DFT results

compound & system & method & remark & result \\
\hline
gas-phase dissociative ionization e⁻ + GeCl3(OMe) → GeCl3 + OCH3⁺ (rearranged) + 2 e⁻ & - & r2SCAN-D4//ωB97X-D3(BJ) & not checked against measurements & thermochemical threshold energy at 0 K 10.79 eV \\
Cu2O(100) with a bridging OH density of 5.6 nm⁻², as a model of the native oxide on Cu & reaction O-H* + Hf(NMe2)4 → O-Hf(NMe2)3* + HNMe2 (Hf(NMe2)4 = tetrakis(dimethylamido)hafnium) at a full inhibitor layer of butylphosphonic acid (bound by BuPO3H2 + OH* → PC4H10O3* + H2O; 5.6 per nm²), less one molecule per cell,, surface cell area 1.43 nm² & rev-vdW-DF2//r2SCAN+rVV10 & not checked against measurements; a surface atom is drawn up, over an unknown barrier; from a constrained structure, not a true saddle; the reference layer relaxed to a lower form & transition-state energy (relative to the separated reactants) 6.90 eV; activation barrier (from the adsorbed state) 7.53 eV \\